Calculated properties

Task: estimate the r2SCAN result for trigonal SrRuTaO₆ (11-22) (P312, no. 149) (outermost layer O, subsurface SrRuTaO₄).
Answer: offset of occupied surface levels above the VB edge 1.09 eV and mean in-plane tensile surface stress 1.1 N/m

Task: estimate the r2SCAN result for tetragonal SrMn₂As₂ (101) (I4/mmm, no. 139) (outermost layer As, subsurface Mn).
Answer: offset of occupied surface levels above the VB edge 0.11 eV and mean in-plane tensile surface stress 0.2 N/m